Simulation summary

Q: What does DFT-PBEsol give for Cu6Ge2S (P-62m)?
A: The incompressibility is 127 GPa.

Q: What does DFT (LDA) give for CdHgSSe (R3m) (remark: doubtful: it includes the strain energy of another functional's geometry)?
A: The formation enthalpy is -0.38 eV atom⁻¹.

Q: What does DFT-PBEsol give for MgSc2Pd3 (P4/mmm)?
A: The average volume per atom is 16.8 Å³ per atom.

Task: estimate the DFT-PBEsol result for La3As2O (Immm) (remark: without LO-TO splitting).
Answer: top zone-centre optical mode 216 cm⁻¹

Task: estimate the DFT-HSE06 result for SrMg2P2 (P-3m1).
Answer: calculated minimum direct energy gap 3.000 eV

Task: estimate the DFT-r2SCAN result for TaNbPt2Zn8 (C2/m).
Answer: mean bond length between the Zn site and its 12 nearest neighbours 2.767 Å

Q: What does DFT-PBEsol give for VMoSi2C4 (P3m1) (remark: doubtful)?
A: The intrinsic resistivity at 300 K is 268.2 μΩ·cm.

Q: What does PET-OMAD-S (machine-learned potential) give for CdHg2Cu2Te5 (R3m) (remark: without LO-TO splitting)?
A: The top zone-centre optical mode is 170 cm⁻¹.

Task: estimate the DFT-r2SCAN result for TiV2Sn (Ama2).
Answer: average DOS within approximately ±0.2 eV of the Fermi level 1.592 states/eV per atom

Q: What does DFT-HSE06 give for lutetium orthoaluminate (LuAlO3) (R-3c)?
A: The calculated minimum direct energy gap is 6.947 eV.

Q: What does DFT-PBEsol give for Hf2Ti3Pt (R-3m)?
A: The c33 is 247.8 GPa, the c44 is 60.81 GPa, the polycrystalline Poisson's ratio ν (Hill average) is 0.329, the longitudinal acoustic velocity (polycrystalline average) is 4.482 km s⁻¹, the transverse elastic wave velocity in the polycrystal is 2.263 km s⁻¹ and the Debye temperature (elastic) is 289.9 K.

Task: estimate the DFT-PBEsol result for AlPS2Se2 (P1).
Answer: average high-frequency dielectric constant 6.333 and mean long-wavelength refractive index 2.517

Q: What does SevenNet-0 (machine-learned potential) give for CaTiB4 (P6/mmm)?
A: The formation enthalpy is -0.70 eV atom⁻¹.

Task: estimate the DFT-HSE06 result for InGa2Al2Sb5 (I-4m2) (remark: without LO-TO splitting).
Answer: top zone-centre optical mode 336 cm⁻¹

Q: What does TM give for KInC2O6 (R-3) (-0.8% biaxial strain in the (0001) plane)?
A: The average volume per atom is 13.1 Å³ per atom.

Q: What does rVV10 give for HfSnS2Te2 (P3m1) (remark: without LO-TO splitting)?
A: The top zone-centre optical mode is 275 cm⁻¹.